DFT results

Compound & Case & Method & Remark & Result \\
\hline
amorphous InGaZnO4 (cooled at 270 K/ps) & O atom (bonded to 1 In, 1 Ga and 1 Zn; 3.83 Å from the defect) at an O vacancy holding one H (charge -1; as H on metal; the missing O was bonded to 2 In, 1 Ga and 1 Zn; nearest metals Zn at 1.8 Å, In at 1.8 Å, Ga at 1.9 Å, In at 2.7 Å and Ga at 3.3 Å) & LAK on r2SCAN geometries & such values missed their lab check; a learned potential made the glass; it may ionize in a larger cell; metals trap two of the electrons, and in HSE06 such forms are almost never as stable as charge +1; includes a lasting rearrangement of the glass & electric quadrupole coupling constant C_Q of the O-17 nucleus -3.24 MHz \\
amorphous SiO$_2$ film surface with an areal OH density of 4.1/nm² & reaction O-H* + Ta(NMe2)5 → O-Ta(NMe2)4* + HNMe2 (Ta(NMe2)5 = pentakis(dimethylamido)tantalum), lateral cell area: 1.45 nm² & r2SCAN+rVV10 & not checked against measurements; one patch of a glass that a learned potential made; the slab has a lower form & reaction energy to the adsorbed products, relative to the separated reactants -1.94 eV; overall reaction energy, separated reactants to separated products -1.57 eV; desorption energy E$_{des}$ of the gas-phase product 0.37 eV \\